Simulation summary

* Al(110) on NdGaO₃(001): r2SCAN+rVV10 d_min (film–substrate) 1.76 Å, dipole potential step across the interface -0.02 eV